NiV$_2$Se$_6$ (C2/m, monoclinic) by optB88-vdW → DOS near E$_F$ (about ±0.4 eV) 0.361 states/eV per atom